DFT results

DFT-HSE06 run on Ti2VO6 (space group P42/mnm), neutral O vacancy (site 2 of 2), 36-atom cell finished: calculated gap between filled and empty levels = 0.683 eV, net spin moment of the cell = 6 μB, largest spin moment on one atom = 1.508 μB
PET-MAD-S 1.6 (machine-learned potential) run on Ga3Ir4NiY2 (space group C222, No. 21), germanium at the gallium position (4-fold site), 1 in 9 finished: substitution energy = -0.36 eV